{"compound": "cubic CsAt (cesium astatide)", "space_group": "Pm-3m", "method": "r2SCAN shifted to the HSE06 gap+SOC", "long-wavelength index of refraction": 1.96, "high-frequency relative permittivity": 3.85, "refractive index n (λ = 589 nm)": 2.05, "V-number": 14, "direct absorption edge (α = 1 μm⁻¹) [eV]": 3.19, "theoretical energy difference ΔE (absorption onset minus band gap) [eV]": 0.04}